Simulation summary

formula & method & remark & result \\
\hline
Ti(10-10)/ZnSb2O6(101) & r2SCAN+rVV10 & this method failed a lab check: work of separation & work of separation 5.61 J/m² \\
NaCl(100)/BiCuS2(001) & r2SCAN+rVV10 & - & work of separation 0.242 J/m²; shortest distance across 2.94 Å; interface dipole -0.0886 eV \\